DFT results

| Compound | System | Method | Remark | Mean tilt angle θ of the tails relative to the surface normal [°] |
|---|---|---|---|---|
| clean nickel (111) surface | ordered monolayer of the phosphonic acid C12H11O3P (R-PO(OH)2 → RPO3H* + ½ H2, R = biphenyl-4-yl), areal density 4.81 nm⁻², 2-molecule supercell | rev-vdW-DF2 | this kind of calculation missed its lab check; such tilts were far too large | 26 |